Al<sub>2</sub>Cu (I4/mcm), Cu excess of 0.2 at.% by r2SCAN + transition-state theory with r2SCAN vibrations (remark: this method missed its lab check on diffusion in compounds; a lower path may exist) => diffusion activation energy Q of Al in the c direction at 300 °C (net atomic transport, not tracer) 1.56 eV, log10 of the mass-transport (non-tracer) diffusion coefficient of Al along the c axis in cm²/s at 100 °C -23.7, log10 of the mass-transport (non-tracer) diffusion coefficient of Al along the c axis in cm²/s at 300 °C -16.3, log10 of the mass-transport (non-tracer) diffusion coefficient of Al along the c axis in cm²/s at 400 °C -14.3, D<sub>0</sub> of Al for net transport (not tracer), ∥ c 0.003 cm²/s, activation volume for net-transport (non-tracer) diffusion of Al along the c axis 1.07 atomic volumes